{"formula": "Ga5AlN6", "sg": "Pmm2", "case": "neutral Ga vacancy (site 2 of 3), 48-atom cell, from the pure elements", "xc": "SevenNet-l3i5+D3(BJ) (machine-learned potential)", "ΔE_f [eV]": 7.28}
{"formula": "Cu2GeS3", "sg": "Imm2", "xc": "r2SCAN+SOC", "near-Fermi-level density of states (DOS, window half-width ≈ 0.4 eV) [states/eV per atom]": 0.110}